Computed values

gallium arsenide, B at the Ga position paired with a vacancy on the As sublattice, Cs geometry, charge q = +1 / PBEsol at r2SCAN's lattice / ⟨d(B–As)⟩ (defect B, 3 neighbors, 64-site cell, 1 k-point) 2.054 Å